Computed values

the reaction CH3CHCHC(CH3)O* → CH3CCHC(CH3)O* + H* on Al/Ru-terminated RuAl(110)
functional: RPBE//rev-vdW-DF2
remark: not checked against measurements
ΔE_rxn (species adsorbed separately): 0.12 eV

bare GaN(10-10), Cl atom (bonded to Si; Cl-Si 2.03 Å) of intact adsorbed Si2Cl6, coverage 1.01 per nm²
functional: HSE06 ΔSCF on r2SCAN+rVV10 geometries
remark: not checked against measurements; partly dissociated, with a bond stretched by over 18%; at best metastable, as a reacted form is lower
Cl 2p3/2 XPS chemical shift referenced to the Cl atom bonded to Si in the free Si2Cl6 molecule: -1.20 eV

a-InGaZnO (In:Ga:Zn = 2:3:1), Ga atom (bonded to 5 O; to 4 O without the defect; 3.88 Å from the defect) at an O vacancy with one H 3.9 Å away (charge -1; as H on metal; the missing O was bonded to 1 In, 2 Ga and 1 Zn; the metals nearest to the vacant site are Zn at 1.5 Å, Ga at 1.8 Å, Ga at 2.1 Å, Zn at 2.6 Å and In at 3.6 Å)
functional: DFT-r2SCAN
remark: such values missed their lab check; a learned potential made the glass; metals trap two of the electrons, and in HSE06 such forms are almost never as stable as charge +1
gallium-71 quadrupolar coupling C_Q: -12.0 MHz
electric-field-gradient (EFG) asymmetry η: 0.52

a-InGaO (In:Ga = 1:5), O atom (bonded to 3 Ga at 1.85 to 2.03 Å), undefected host, quenched structure no. 3
functional: HSE06 on r2SCAN geometries
remark: such values missed their lab check; a learned potential made the glass
¹⁷O quadrupole coupling constant (C_Q): 5.23 MHz

the aqueous cleavage of the Si-Ge bond of SiH3-GeH3 (a cluster model of SiGe) by HF2⁻ with NH4⁺, 3 further explicit waters, etchant at 1 mol/L, its parts already together, associative path
functional: ωB97M-V/SMD//B3LYP-D4
remark: this method missed its lab check; no saddle was found, so a constrained structure stands in for it
Gibbs energy of the Si–Ge cleavage transition state (TS2) at 25 °C measured from the reactants at infinite separation: 81.1 kJ/mol

monoclinic ZrO2, As substituting for O, 4e Wyckoff site with mixed coordination by zirconium (3) and oxygen (1), ⟨d⟩ = 2.21 Å over all neighbours
functional: DFT-r2SCAN
Bader charge of the As atom in charge state +7: 2.75 e

Si–C bond cleavage in the low-k organosilicate cluster model Si(OSiH3)2(OH)–CH3 by F⁻ with NH4⁺ in aqueous solution, associative alternative to the most favorable pathway found, 1 M etchant as a preformed complex, 3 added explicit waters
functional: PBE0-D3(BJ)/SMD//B3LYP-D4
remark: this method missed its lab check
Gibbs free energy barrier at 25 °C (largest rise from the reactants or any preceding minimum): 172.8 kJ/mol

bare (110)-oriented molybdenum surface, N atom (bonded to 2 C and Si) of intact adsorbed SiH2(NMe2)2, adsorbed at a surface density of 0.89 × 10¹⁴ per cm²
functional: RPBE ΔSCF on r2SCAN+rVV10 geometries
remark: not checked against measurements
core-level N 1s binding-energy shift (relative to N bonded to 2 C and Si in gaseous SiH2(NMe2)2, after adding the adsorbate-free surface's work function): -1.07 eV

SiMe3Cl adsorbed on AlN(10-10), with one OH on each top Al and one H on each top N, intact molecule, surface coverage 1.08 nm^-2
functional: rev-vdW-DF2//r2SCAN+rVV10
remark: not checked against measurements; the surface is metastable, as it has a lower form
adsorption energy E_ads (negative = exothermic): -0.39 eV

corundum (Al2O3), pair made of Zr substituting for Al and Zr substituting for Al, charge -1, spin 1/2, about Ci symmetry, nucleus: Al with 6 O at 1.85 to 2.00 Å, 2.91 Å from the atom with the most spin, mean of 2 alike
functional: DFT-HSE06
aluminum-27 nuclear quadrupole coupling eQV_zz/h: 2.66 MHz
EFG asymmetry (V_xx − V_yy)/V_zz: 0.25
spin-up minus spin-down electron count in the atom's Voronoi cell: 0.003 electrons
s contribution to the site's PAW-sphere spin magnetisation: 0.001 electrons
d-orbital spin population in the atom's PAW sphere: 0.001 electrons

In substituting for Si near the a-SiO2/a-InGaZnO4 interface, 0.2 Å from interface 1 in a-SiO2, coordinated by 4 O
functional: DFT-HSE06
remark: one site in one model; involves a charge at which the stack's own anions bond to each other; a charge may be bound only by the small cell; this method missed its lab check
thermodynamic charge-state transition energy (+1/0) measured from the valence band top of amorphous InGaZnO4: 0.26 eV
(+1/0) charge transition level below the CBM of amorphous InGaZnO4: 2.36 eV
thermodynamic charge-state transition energy (+1/0) measured from the valence band top of amorphous SiO2: 0.66 eV
(+1/0) charge transition level below the CBM of amorphous SiO2: 6.82 eV

ligand-exchange pathway from ScBr3 + SiH(CH3)3 to ScHBr2 + SiBr(CH3)3 in the gas phase
functional: collision-limit rate theory on r2SCAN-D4//ωB97X-D3(BJ)
remark: not checked against measurements; no saddle was found, and the real rate may be far lower
log10 of an upper bound on the high-pressure-limit rate coefficient in cm³ molecule⁻¹ s⁻¹ at 100 °C: -25.4
log10 of an upper bound on the high-pressure-limit rate coefficient in cm³ molecule⁻¹ s⁻¹ at 200 °C: -21.8
log10 of an upper bound on the high-pressure-limit rate coefficient in cm³ molecule⁻¹ s⁻¹ at 300 °C: -19.4
log10 of an upper bound on the high-pressure-limit rate coefficient in cm³ molecule⁻¹ s⁻¹ at 400 °C: -17.7